Calculated properties

Compound; Symmetry; Functional; Result
cesium erbium uranium sulfide (Cs₂Er₂US₆); C2/m; r2SCAN+rVV10; "mean Bader charge (Cs) 0.82 e; mean Bader charge (Er) 1.97 e; mean Bader charge (U) 2.14 e; mean Bader charge (S) -1.28 e"
ScHf₅Zr₆ intermetallic; Cmmm; DFT-r2SCAN; "mean Bader charge (Sc) 1.19 e; mean Bader charge (Hf) -0.45 e; mean Bader charge (Zr) 0.18 e"
lithium zirconium tin selenide (Li₂ZrSnSe₄); P2/m; DFT-r2SCAN; "reflectance (450 nm) 31 %; reflectance (550 nm) 30 %; reflectance (633 nm) 38 %; reflectance (650 nm) 39 %"
lanthanum platinum germanide (LaPt₄Ge₁₂); Im-3; DFT-r2SCAN; bulk modulus 118 GPa
calcium phosphide (CaP₄); P2₁/c; DFT-r2SCAN; "elastic constant (C44) 36.9 GPa; elastic constant (C55) 24.4 GPa; elastic constant (C66) 30.4 GPa; elastic constant (C15) -4.6 GPa; elastic constant (C25) -0.6 GPa; elastic constant (C35) -14.4 GPa"
Hf₂Ta₃Ru intermetallic; P6₃/mmc; DFT-r2SCAN; "elastic constant (C11) 295 GPa; elastic constant (C12) 120 GPa; elastic constant (C13) 133 GPa; elastic constant (C33) 329 GPa; elastic constant (C44) 81.6 GPa"
Sr₂Cu₅Au₁₂ intermetallic; R-3m; DFT-r2SCAN; "unscreened plasma energy of free electrons 5.26 eV; least unscreened plasma energy over polarisations 4.46 eV; plasmonic quality −ε1/ε2 at 633 nm 1.2; sunlight absorbed by an opaque piece 29 %; daylight through a 10 nm film 41 %; width of hyperbolic range 0.00 eV"
neodymium antimonide (Nd₅Sb₃); P6₃/mcm; r2SCAN+rVV10; electrons outside the atoms per formula unit 0.07